{"formula": "trigonal GeSi5", "sg": "P3m1", "case": "(11-20)-oriented surface, slab thickness 7.7 Å, H-passivated", "xc": "GGA-PBE", "electron affinity [eV]": 3.49}
{"formula": "antimony oxysulfide", "case": "two-dimensional crystal", "xc": "SCAN", "electron affinity [eV]": 3.40}
{"formula": "corundum-type indium oxide", "sg": "R-3c", "case": "(10-11)-oriented surface, film 9.2 angstroms in thickness", "xc": "HSE06@PBE", "electron affinity [eV]": 5.77, "measured": "In2O3 (Ia-3): electron affinity 4.5 eV"}
{"formula": "hexagonal WSeTe", "sg": "P63mc", "case": "two-dimensional crystal, 2-layer", "xc": "PBE+D3(BJ)", "remark": "doubtful", "electron affinity [eV]": 3.16}
{"formula": "thallium indium disulfide-II", "case": "(11-20)-oriented surface, film 7.7 angstroms in thickness", "xc": "GGA-PBE", "electron affinity [eV]": 4.43}
{"formula": "hexagonal zinc telluride", "sg": "P63mc", "case": "(10-10)-oriented surface, film 11.1 angstroms in thickness", "xc": "GGA-PBEsol", "electron affinity [eV]": 3.48, "measured": "ZnTe (cubic, F-43m): electron affinity 3.5 eV"}
{"formula": "orthorhombic indium(I) chloride", "sg": "Cmcm", "case": "(100)-oriented surface, film 4.3 angstroms in thickness", "xc": "HSE06@PBE", "electron affinity [eV]": 2.75}
{"formula": "AlBN2", "case": "(11-20) film, about 8 Å thick ({110} on the underlying cubic axes), with Sb for the outermost Al", "xc": "r²SCAN", "electron affinity [eV]": 2.40}
{"formula": "HfOS", "sg": "P213", "case": "(001) surface, 5.6 Å film", "xc": "DFT-LDA", "electron affinity [eV]": 3.32}
{"formula": "alpha-LiAlO2", "sg": "R-3m", "case": "(11-20) surface, 7.1 Å film", "xc": "GGA-PBEsol", "electron affinity [eV]": 2.47}
{"formula": "rock-salt cesium chloride", "case": "(110)-oriented surface, film 7.3 angstroms in thickness", "xc": "HSE", "electron affinity [eV]": 1.17}
{"formula": "orthorhombic In2AlAs2Sb", "sg": "Imm2", "case": "(100)-oriented surface, film 6.4 angstroms in thickness", "xc": "DFT-LDA", "electron affinity [eV]": 4.92}
{"formula": "Cs2ClBr", "sg": "R-3m", "case": "(10-10) surface, 4.4 Å film", "xc": "GGA-PBE", "electron affinity [eV]": 1.82}
{"formula": "α-cristobalite silica", "sg": "P41212", "case": "(101)-oriented surface, film 8.0 angstroms in thickness", "xc": "HSE06@PBE", "electron affinity [eV]": 2.58, "measured": "SiO2 (phase not stated): electron affinity 0.9 eV"}
{"formula": "tetragonal Cs3K2Cl5", "sg": "P4/mmm", "case": "(110)-oriented surface, film 8.6 angstroms in thickness", "xc": "BLYP", "electron affinity [eV]": 0.31}
{"formula": "α-vanadium pentoxide", "sg": "Pmmn", "case": "(010)-oriented surface, film 11.5 angstroms in thickness", "xc": "GGA-PBEsol", "electron affinity [eV]": 5.42, "measured": "V2O5 (Pmmn): electron affinity 6.46 eV"}
{"formula": "monoclinic HfSnS2Se2", "sg": "P2/m", "case": "two-dimensional crystal, 1L", "xc": "r2SCAN+D3(BJ)", "electron affinity [eV]": 6.16}
{"formula": "trigonal TiSiC2", "sg": "P3m1", "case": "(11-20)-oriented surface, film 6.4 angstroms in thickness", "xc": "GGA-PBE", "electron affinity [eV]": 3.63}
{"formula": "HfSiC2", "sg": "R3m", "case": "(11-20) surface, 8.2 Å film", "xc": "GGA-PBEsol", "electron affinity [eV]": 3.11}
{"formula": "BaHfN2", "sg": "R3m", "case": "(11-20) surface, 7.3 Å film", "xc": "optB88-vdW", "electron affinity [eV]": 1.96}
{"formula": "Sb4Se5S", "case": "two-dimensional crystal", "xc": "PBE+D3", "electron affinity [eV]": 4.70}
{"formula": "monoclinic arsenic telluride", "sg": "C2/m", "case": "two-dimensional crystal, 3-layer", "xc": "PBE+D3", "electron affinity [eV]": 4.24}
{"formula": "rock-salt lithium bromide", "case": "(001)-oriented surface, film 10.8 angstroms in thickness", "xc": "HSE06@PBE", "electron affinity [eV]": 1.34}
{"formula": "YAlO3", "sg": "R-3c", "case": "(11-20) surface, 10.5 Å film", "xc": "GGA-PBE", "electron affinity [eV]": 2.53}